First-principles data

According to SOGGA, ordered Hf₀.₅Zr₀.₂₅Ti₀.₂₅Se₂ [P2, no. 3] (remark: doubtful: it includes the strain energy of another functional's geometry) has a heat of formation of -1.24 eV per atom.

According to GW (G₀W₀@r²SCAN), a neutral H interstitial in Zn2CdTe3 [Cmc21] (36-atom cell) has a calculated max. energy gap near EF of 0.796 eV and a calculated gap between the highest occupied and lowest unoccupied levels of 0.769 eV.

According to r2SCAN, Li at the Ga position (3-fold site) in iron trigallide (FeGa₃) [P4₂/mnm, no. 136] (site fraction 1/24) (remark: doubtful) has a total spin moment ms of the cell of 2 μB and a maximum local spin moment of 1.585 μB.

According to r²SCAN+rVV10, the (100) surface of AuSn [Pnma] (13.0 Å film) has a WF of 4.57 eV.

At the PBEsol level, the (112̄0) facet of VInCsCl₆ [P312, no. 149] (9.8 Å slab) (remark: not the ground state; doubtful: the cells may differ in a second way, such as a distortion that only some of them made, so their differences needn't come from the stated change) shows a total magnetic moment per atom of 0.26 Bohr magnetons per atom.

According to MACE-MPA-0 (machine-learned potential), the (110) surface of VSnO4 [I41md] (9.2 Å film) has an E_surf of 0.87 J m⁻².

At the PET-OMat-S+D3(BJ) (machine-learned potential) level, Ti substituting for Zr in Rb2Ag2ZrS2Se2 [C2] (1 in 4) shows a substitution energy E_sub of 0.47 eV.

At the r²SCAN+rVV10 level, the (0001) facet of CrBa₃N₃ [P6₃/m, no. 176] (8.1 Å slab) shows an E_surf of 0.75 J m⁻².

At the r2SCAN level, Ni substituting for Cu in Cu2ZnSiS4 [Pmn21] (1 in 8) shows a unit-cell edge length a of 7.290 angstrom, a b-axis lattice constant of 6.406 angstrom, a c-axis lattice parameter of 6.122 angstrom, an avg. dopant–NN distance (4 neighbors) of 2.263 angstrom and a change in cell volume per atom of -0.249 %.

According to PET-OMat-S (machine-learned potential), Cs2HgSnTe4 [I-42m] has a compression modulus of 13 GPa.

At the r²SCAN+rVV10+SOC level, Ba at the Sr position in BiScSr₂O₆ [P2₁/c, no. 14] (site fraction 1/8) (remark: doubtful: it includes the strain energy of another functional's geometry) shows a substitution energy E_sub of 0.20 eV.

According to r2SCAN, the (010) facet of beta-Bi₂Rh (12.8 Å slab) has a WF of 4.22 eV.

At the PBEsol level, the (101) facet of CuScOS [P4/nmm, no. 129] (6.6 Å slab) shows an EA of 3.23 eV.

According to optB88-vdW, Br substituting for Se in chalcopyrite CuAlSe2 [I-42d] (1 in 16) (remark: doubtful: it includes the strain energy of another functional's geometry) has a substitution energy E_sub of 1.64 eV.

According to PET-OMat-S (machine-learned potential), BiGaPt₂Zr₂ [I4̄2d, no. 122] has a C44 of 60.22 GPa, a Poisson's ratio (Hill) of 0.302, a speed of sound (longitudinal, polycrystalline) of 4.258 km/s, a polycrystalline transverse sound velocity of 2.266 km/s and a Debye temperature ΘD from the average sound velocity of 270.3 K.

According to PBEsol, AlB₃P₂As₂ [P3m1, no. 156] has a C33 of 290.9 GPa, a C44 of 57.78 GPa, a Poisson's ratio (Hill) of 0.256, a Vickers hardness predicted by an empirical model of 10.07 GPa, a speed of sound (longitudinal, polycrystalline) of 7.213 km/s and a polycrystalline transverse sound velocity of 4.134 km/s.

According to HSE12s, the (110) facet of ordered Hg₀.₅Zn₀.₅Te [I4̄2d, no. 122] (8.9 Å slab) has an E_vac − E_VBM of 5.59 eV.

According to HSE06, the (112̄0) facet of ScFrSe₂ [P6₃/mmc, no. 194] (4.0 Å slab) has an EA of 1.93 eV.

At the PBEsol+DMFT level, Hf at the Ti position in NbTiPb₂O₆ [P4/mmm, no. 123] (site fraction 1/4) shows a maximum dynamically screened moment of a d shell in the paramagnetic state of 0.226 μB and a largest instantaneous d-shell moment m_inst of 1.475 μB.

At the r2SCAN level, a neutral K vacancy defect (site 2 of 2) in ThSrK₂S₄ [P2/m, no. 10] (48-atom supercell, referenced to the pure elements) shows a formation energy of 4.27 eV.

According to MVS, Fe at the Ti position in ordered BaZr₀.₅Ti₀.₅O₃ [P4mm, no. 99] (site fraction 1/4) has a total spin moment ms of the cell of 4 μB and a maximum local spin moment of 3.422 μB.

According to LDA+U, Y substituting for Ca in SrCa2Mg9 [R-3m] (1 in 8) has an average DOS within approximately ±0.4 eV of the Fermi level of 0.652 states/eV per atom.

At the SOGGA level, CrMo₃Nb₄ [P4/mmm, no. 123] shows an average DOS within approximately ±0.2 eV of the Fermi level of 0.706 states/eV per atom.

At the r²SCAN+D4 level, ordered AlSb₀.₂₅P₀.₇₅ [P4̄3m, no. 215] (remark: doubtful) shows an ε∞ (isotropic average) of 8.128 and a polarization-averaged long-wavelength refractive index of 2.851.

According to r²SCAN+rVV10, ordered GeSe₀.₅Te₀.₅ [Pmc2₁, no. 26] has a c-axis lattice parameter of 11.44 angstrom, a volumetric mass density of 5.584 g/cm3 and an average interlayer distance d of 5.722 angstrom.

At the PET-OMat-S (machine-learned potential) level, InCuAu [I4mm, no. 107] shows a compression modulus of 85 GPa.

According to HSE06, the (001) surface of KTiPSe5 [C2/m] (13.1 Å film) has a calculated lowest direct bandgap of 1.963 eV.

At the r²SCAN+rVV10 level, Pb substituting for Si (site 2 of 4) in RuSi4P4 [P1] (1 in 16) shows a substitution energy E_sub of 1.76 eV.

At the PBEsol level, W at the Mo position (site 2 of 4) in Mo₄Ti₄C₃N₅ [P3m1, no. 156] (doped with 25% tungsten) shows an average DOS within approximately ±0.4 eV of the Fermi level of 0.491 states/eV per atom.

According to TM, MoSiC₂ [R3m, no. 160] has an average DOS within approximately ±0.4 eV of the Fermi level of 0.398 states/eV per atom.

At the r2SCAN level, a (001) film of CoCr₃ (roughly 8 Å in thickness, a {110} face of the cubic parent, outermost cobalt substituted with nickel) (remark: doubtful) shows a calculated energy band gap of 0.00 eV.

According to HSE06, Ag at the Zn position in ZnLaSi [P6̄m2, no. 187] (site fraction 1/8) has a substitution energy E_sub of 0.48 eV.